DFT results

Calculations on Mo(CO)6 adsorbed on a full inhibitor layer of butylamine (bound by BuNH2 → C4H11N*; 1.7 per nm²), less one molecule per cell, on amorphous Si3N4 with 4.3 NH2 and 4.3 NH per 100 Å² of surface (slab cell with a surface area of 1.16 nm²) with r2SCAN+rVV10 (remark: one patch of a glass that a learned potential made; the slab has a lower form) yield a minimum O(molecule)–H(surface) distance of 2.18 Å, an elevation of the precursor's Mo above the highest non-hydrogen atom of the undisturbed layer of -0.1 Å and a net Bader charge of the adsorbed molecule of -0.04 e.

With r2SCAN+rVV10, we obtain for MoO2Cl2 adsorbed on a full inhibitor layer of bis(dimethylamino)dimethylsilane (bound by SiMe2(NMe2)2 + H* → SiC4H12N* + C2H7N; 1.8 per nm²) on a-Al2O3 (7.2 OH/nm²) (slab cell with a surface area of 1.11 nm²) (remark: one patch of a glass that a learned potential made; the slab has a lower form) a minimum O(molecule)–H(surface) distance of 1.90 Å, a minimum Mo(molecule)–O(surface) distance of 2.03 Å, an elevation of the precursor's Mo above the highest non-hydrogen atom of the undisturbed layer of -1.8 Å and a net Bader charge of the adsorbed molecule of -0.27 e.